formula, space group, system, theory, calculated energy band gap [eV]
Tl2SnCl6, Fm-3m, biaxially strained by -3.6% in the (001) plane, PBEsol0, 4.13